Calculated properties

## Sn3WO6 (C2/c)
DD-RSH-CAM with spin-orbit coupling results
theoretical Eg^dir − Eg (DD-RSH-CAM): 0.00 eV

## Ge1 Sn1 Te2 (No. 6), native Ge interstitial
the study of a defect (r2SCAN+rVV10, against HSE06's band edges) results
defect formation energy (DFE) with EF at the center of the band gap, under defect-favoring growth conditions: 1.80 eV
interstitial formation energy at mid-gap (elemental reference): 1.80 eV

## Bi1 Ge1 Te3 (No. 148)
QSGW results
theoretical band gap Eg: 0.74 eV

## Ni1 Tb1 Zn1 (11-21) (No. 189), NSP calculation
r2SCAN results
surface energy per unit area: 1.26 J/m²

## Bi5 Ge1 Pt3 (No. 157)
optB86b-vdW results
mass per unit volume: 12.56 g/cm^3
formation energy with respect to competing phases: 35 meV per atom
N(EF): 0.43 per eV per atom

## Hf6C (P-31m), dilute Mo solute
r2SCAN results
ΔH_sol(Mo): 0.93 eV
enthalpy of solution of Mo at saturation: 1.18 eV
Mo impurity relaxation volume Ω_rel: -7.9 Å3

## Si2 Te3 (0001) (No. 162)
r2SCAN+rVV10 results
electron work function: 4.72 eV

## Cd4 S1 Te3 (No. 25)
r2SCAN+rVV10 results
net magnetic moment μ: 0.00 μ_B/atom

## Ge1 Hf3 N1 (No. 63), interstitial H atom
r2SCAN results
binding energy of a single interstitial H atom: 0.55 eV
ΔV on adding one H atom: 1.2 Å3
ΔM_tot of the cell on adding one H atom: 0.00 μ_B

## Al1 C1 N1 Si1 (No. 156), interstitial Na atom
a hydrogen-like model (on r2SCAN's band mass) results
remark: a hydrogen-like estimate
donor ionization energy: 0.07 eV
depth of the deepest CTL from the closest band edge: 0.07 eV

## Mn3Al2B2 (Cmmm)
r2SCAN results
largest atomic magnetic moment: 2.98 μ_B
magnetisation μ0M: 0.00 T
abs((N_↑ − N_↓)/(N_↑ + N_↓)) at EF: 0.00 %
energy advantage of parallel spin alignment over the best alternative arrangement: -50 meV per magnetic atom

## Co1 Sc4 Zn3 (No. 123)
r2SCAN results
formation energy: -0.39 eV/atom